{"compound": "Sc3In2GaN6", "space_group": "C2/m, No. 12", "system": "(010) surface, 14.4 Å slab", "method": "GGA-PBEsol", "electron affinity [eV]": 3.39}